According to r²SCAN, β-KBiS$_2$ has an energy of formation of -0.93 eV per atom.
At the r²SCAN+rVV10 level, the (211) surface plane of B2 LaTl shows a work function of 3.03 eV.
According to HSE, PrPO$_4$ (I4$_1$/amd, no. 141) (remark: 4f levels left out) has a theoretical least direct gap of 7.29 eV and a theoretical band gap with spin-orbit coupling of 7.20 eV.
According to HSE, Cs$_2$GeTe$_3$O$_{12}$ (R-3m, no. 166) has a theoretical least direct gap of 2.65 eV.
According to HSE, Hf$_3$Ni$_3$Sb$_4$ (I-43d, no. 220) has a theoretical least direct gap of 1.01 eV.
At the r²SCAN+U level, Mn24HfSi7O32F16 (Cm) shows a shear modulus of 39 GPa and a Young's modulus of 106 GPa.
According to r²SCAN+rVV10, against HSE06's band edges, Cu on Cd's site in CdZn2Se3 (Cc) has a defect's acceptor level, above the valence-band top of 1.04 eV and a defect's deepest level, from the nearer band edge of 1.03 eV.
According to r²SCAN, Vac$_{\mathrm{O}}^{0}$ in Ca$_3$Al$_2$O$_6$ (R3c, no. 161) has a change of the net moment by a vacancy of 0.00 μB.